Calculated properties

| Formula | System | Theory | Remark | Result |
|---|---|---|---|---|
| α-quartz SiO2(10-10) bearing 7.6 vicinal Si-OH per nm² | C atom (in C2H8N, which has no bond to the surface; bonded to 3 H and N; one of 2 alike) of reacted HNMe2 (turned into C2H8N (with H from the slab, with no bond to the surface)), surface coverage 0.76 nm⁻² | PBEsol ΔSCF on r²SCAN+rVV10 geometries | not checked against measurements; other products may be lower | C 1s BE shift from C bonded to 3 H and N in gas-phase Me2NH 1.10 eV |
| hydroxylated monoclinic HfO2(-111) surface (2.3 terminal OH/nm², 2.3 bridging OH/nm²) | C atom (in C6H18N3Zr; bonded to 3 H and N; one of 6 alike) of reacted Zr(NMe2)4 (split into C6H18N3Zr (on Hf and O) and C2H7N (with H from the slab, with no bond to the surface)), surface coverage 0.76 nm⁻² | HSE06 ΔSCF on r²SCAN+rVV10 geometries | not checked against measurements; other products may be lower | C 1s core-level binding-energy shift relative to C bonded to 3 H and N in gaseous Zr(NMe2)4, averaged over 8 such atoms -0.16 eV |
| α-Al2O3 (0001) (hydroxylated, bridging OH: 15.3 nm⁻²) | C atom (in a molecule with no bond to the surface; bonded to 3 H and C; one of 6 alike) of intact adsorbed SiH2(NHtBu)2, surface coverage 0.73 nm⁻² | r²SCAN ΔSCF on r²SCAN+rVV10 geometries | not checked against measurements | core-level C 1s binding-energy shift (relative to C bonded to 3 H and C in gaseous SiH2(NHtBu)2) -0.74 eV; initial-state part of the C 1s shift (relative to C bonded to 3 H and C in gaseous SiH2(NHtBu)2) -0.08 eV; final-state (screening) part of the C 1s shift (relative to C bonded to 3 H and C in gaseous SiH2(NHtBu)2) -0.66 eV |